Computed values

With HSE03, we obtain for triclinic CuAgBiO4 in P-1 a largest local magnetic moment (spin contribution) of 0.671 Bohr magnetons.
With r²SCAN, we obtain for substitutional gallium on the zinc site in tetragonal AgZn2AlS4 in I-42m (on 1 of 8 sublattice sites) a substitution energy E_sub of 1.7 eV.
With GGA-PBEsol, we obtain for monoclinic Mn4Co4Si3Ge in Pm a DOS spin polarization near E_F of -21.63 %, a largest local magnetic moment (spin contribution) of 2.838 Bohr magnetons and a MnCoSi–MnCoGe mixing energy (Pnma endmembers as reference) of 2.406 meV/atom.
Calculations on the (110) tetragonal Fe8Zn surface in I4/mmm (11.9 Å thin film) with r²SCAN+rVV10 yield a net spin moment of 2.4 μB/atom.
Calculations on the (10-10) hexagonal FrSnAs surface in P63mc (11.0 Å thin film) with GGA-PBEsol (remark: doubtful) yield a work function Φ of 2.8 eV.
Calculations on a neutral Hg vacancy (site 2 of 3) in CdHg3Zn2Te6 in Pm (24-atom cell, from the pure elements) with PET-OMAD-S (machine-learned potential) yield a defect formation energy of 1.5 eV.
With revPBE0, we obtain for substitutional tin on the copper site in orthorhombic AgCu2PS4 in Pmn21 (on 1 of 8 sublattice sites) (remark: doubtful) a calculated max. energy gap near E_F of 1.458 eV.
Calculations on a neutral vanadium-on-gallium antisite in tetragonal VRh2Ga in P4/mmm (32-atom supercell) with HSE12s yield a near-Fermi-level density of states (DOS, window half-width ≈ 0.4 eV) of 0.467 states/eV per atom.
Calculations on the (11-20) surface of SrLaZn2Si2 in P-3m1 (8.4 Å film) with r²SCAN yield a surface energy γ of 1.2 J/m^2.
With r²SCAN, we obtain for a neutral iridium-site vacancy in tetragonal Y2IrIn in P4/mmm (32-atom cell, chemical potentials of the pure elements) a defect formation energy of 1.2 eV.
With N12, we obtain for the (110) monoclinic LiTlHgTe2 surface in C2/m (8.6 Å thin film) (remark: doubtful: it includes the strain energy of another functional's geometry) a surface energy γ of 0.2 J/m^2.
With r²SCAN+D3(BJ), we obtain for a neutral Se vacancy (next to 2 Hf and 1 Zr) in HfZrSe3Te in C2/m (36-atom cell) (remark: doubtful: the moment doesn't fit the electron count, so bands are partly filled on this k-mesh) a net spin magnetic moment per cell of 0.508 Bohr magnetons and a largest local magnetic moment (spin contribution) of 0.056 Bohr magnetons.